Calculated properties

| Compound | Space group | Case | Functional | Result |
|---|---|---|---|---|
| HfTa5C6 | P-3m1 | W substituting for Hf, 1 in 4 | PBEsol | density of states N(E) averaged over approximately EF ± 0.4 eV 0.298 states/eV per atom |
| CaLaPd2As2 | P-3m1 | (11-20) surface, 6.4 Å film | PBEsol | WF 4.09 eV |